Calculated properties

Calculations on one Re atom on free-standing monolayer 1H-MoTe2 with O in place of one Te of the upper face (where it lands from above, in a periodic sheet of 63 atoms) with HSE06+rVV10 on r2SCAN+rVV10 geometries yield an ε_HOMO relative to E_vac on the atom's side of -4.75 eV and an ε_LUMO relative to E_vac on the atom's side of -4.14 eV. Calculations on a single Ta adatom on free-standing monolayer h-BN with one B monovacancy under 2% biaxial tensile strain (adsorption geometry, 71-atom sheet under periodic boundary conditions) with HSE06+rVV10 on r2SCAN+rVV10 geometries yield an ε_HOMO relative to E_vac on the atom's side of -3.76 eV and an ε_LUMO relative to E_vac on the atom's side of -2.11 eV. With r2SCAN+rVV10, we obtain for Ca single atom on free-standing 1L 1T-PtSe2 with one V_Pt (adsorption from the upper side, 47 sheet atoms per supercell) an ε_HOMO relative to E_vac on the atom's side of -5.50 eV and an ε_LUMO relative to E_vac on the atom's side of -4.99 eV. With HSE06+rVV10 on r2SCAN+rVV10 geometries, we obtain for single Zn atom on freestanding monolayer 1H-MoS2 with a top-and-bottom S pair both substituted by O (adsorption geometry, 81-atom sheet under periodic boundary conditions) an ε_HOMO relative to E_vac on the atom's side of -5.73 eV and an ε_LUMO relative to E_vac on the atom's side of -4.41 eV.